Calculated properties

Calculations on LaIr3AuB (space group P6/mmm) with r2SCAN yield an imaginary part of the interband dielectric function at 3 eV of 16 and an imaginary part of the interband dielectric function at 5 eV of 8.0.
With r2SCAN, we obtain for Sc12Ni6Bi (space group Im-3) a real part ε<sub>1</sub> of the complex permittivity for 633 nm light of 6.5 and an imaginary permittivity ε″ at 633 nm of 21.